Q: What does ωB97X-D3(BJ) give for gaseous CuF(vtms)⁺ (doublet, rearranged, cation of: fluoro(vinyltrimethylsilane)copper)?
A: The Cu-F distance is 1.734 Å and the shortest Cu-C distance is 2.127 Å.